{"compound": "MnHfV₂O₆", "space_group": "P1, no. 1", "method": "r2SCAN+U", "energy above the hull (EAH) [meV atom⁻¹]": 80, "volumetric mass density [g cm⁻³]": 6.48, "formation energy E_f calculated with spin–orbit coupling (SOC) [eV per atom]": -2.782}
{"compound": "Hf₂Ni₃Rh₃", "space_group": "Pmmm, no. 47", "method": "r2SCAN meta-GGA", "saturation magnetic polarisation Js [T]": 0.19, "spin polarisation P(EF) [%]": -41}
{"compound": "ScZr2P2", "space_group": "P4/mbm", "method": "r2SCAN meta-GGA", "real part of the dielectric function at 633 nm": 5.5, "ε2 at 633 nm": 17}
{"compound": "CsEr₃Se₅", "space_group": "Pnma, no. 62", "method": "r2SCAN+rVV10", "average atomic basin volume of cesium from Bader analysis [Å^3]": 38.6, "average atomic basin volume of erbium from Bader analysis [Å^3]": 15.5, "average atomic basin volume of selenium from Bader analysis [Å^3]": 36.2}
{"compound": "Na2Bi(CO3)(PO4)", "space_group": "P21/m", "method": "r2SCAN meta-GGA", "energy separation between the two highest valence bands [eV]": 0.00}
{"compound": "C₁₆H₄₀CuN₁₄", "space_group": "I4/m, no. 87", "method": "r2SCAN+rVV10 shifted to the HSE06 gap", "direct optical absorption onset E_onset at 1 μm⁻¹ [eV]": 3.75, "calculated onset energy in excess of the band gap Eg [eV]": 1.10, "direct optical absorption onset E_onset at 10 μm⁻¹ [eV]": 3.78, "coefficient of direct absorption for 589 nm light [per μm]": 0.00, "ideal solar cell efficiency η (thickness L = 0.5 μm, direct absorption) [%]": 0.4}
{"compound": "Hf₂Mn₂Si₂C", "space_group": "C2/m, no. 12", "method": "r2SCAN meta-GGA", "n(C 2p) per atom summed over filled states": 3.3, "occupied C 2p band centre relative to EF [eV]": -4.36}
{"compound": "ScNi4Au", "space_group": "F-43m", "method": "r2SCAN meta-GGA", "bulk modulus [GPa]": 179}
{"compound": "MnZrBr₆", "space_group": "P3̄1c, no. 163", "method": "r2SCAN+U+rVV10", "n(Mn 3d) per atom summed over filled states": 5.2, "centroid of the occupied Mn 3d PDOS (E_VBM = 0) [eV]": -3.05, "n(Zr 4d) per atom summed over filled states": 2.5, "n(Br 4p) per atom summed over filled states": 5.4, "centroid of the occupied Br 4p PDOS (E_VBM = 0) [eV]": -1.91}
{"compound": "LaCu4Al6", "space_group": "P-6m2", "method": "r2SCAN meta-GGA", "single-crystal elastic constant C11 [GPa]": 180, "single-crystal elastic constant C12 [GPa]": 71.9, "single-crystal elastic constant C13 [GPa]": 63.5, "single-crystal elastic constant C33 [GPa]": 205, "single-crystal elastic constant C44 [GPa]": 78.6}
{"compound": "B2 strontium oxide", "method": "r2SCAN shifted to the HSE06 gap", "direct optical absorption onset E_onset at 10 μm⁻¹ [eV]": 6.29, "coefficient of direct absorption for 589 nm light [per μm]": 0.00, "ideal solar cell efficiency η (thickness L = 0.5 μm, direct absorption) [%]": 0.0}
{"compound": "CoTeO₄", "space_group": "P2/m, no. 10", "method": "r2SCAN+U+rVV10", "main component Vzz of the EFG tensor at Co [×10²¹ V/m²]": 7.72, "asymmetry parameter η of the Co EFG tensor": 0.90, "absolute value of eQV_zz/h at the cobalt nucleus [MHz]": 78.4, "highest ν_NQR(Co) [MHz]": 15.3, "main component Vzz of the EFG tensor at Te [×10²¹ V/m²]": -23.1, "asymmetry parameter η of the Te EFG tensor": 0.57}